formula	symmetry	system	functional	result
CdZnTe2	R3m	+4.5% shear strain between [1-100] and [0001]	DFT (LDA)	E_strained − E_unstrained 2.830 meV per atom; shearing stress (τ) 0.651 GPa
In2AlAsSb2	P3m1	+2% biaxial strain in the (0001) plane	N12	E_strained − E_unstrained 7.274 meV per atom; average in-plane stress (tensile positive) 1.888 GPa